| crystal | case | theory | remark | initial-state ΔBE(O 1s) vs. the O mean in the defect-free film [eV] | initial-state O 1s core-level shift (CLS) from the same atom's binding energy in the pristine structure [eV] |
|---|---|---|---|---|---|
| InGaZnO4 (amorphous, low density, 5.24 g/cm³) | O atom (bonded to 1 In and 2 Zn; to 1 In, 1 Ga and 2 Zn without the defect; 2.89 Å from the defect) at an O vacancy holding one H (charge +1; as H on metal; the missing O was bonded to 1 In, 2 Ga and 1 Zn; nearest metals Ga at 2.0 Å, Ga at 2.0 Å, Zn at 2.1 Å, In at 2.4 Å and Zn at 3.7 Å) | r2SCAN meta-GGA | not checked against measurements; a learned potential made the glass; the structure isn't a minimum in HSE06; without the cell's charged background, about 0.2 eV higher per unit of positive charge; with the core hole its sign may differ | -0.46 | -0.19 |